We ran GGA-PBE on alpha-quartz silica (P3_221, no. 154) (+2% (0001) biaxial strain) and found that its calculated band gap is 5.55 eV. When unstrained SiO2 (quartz, P3121) is measured, the band gap is 9.0 eV (approximate).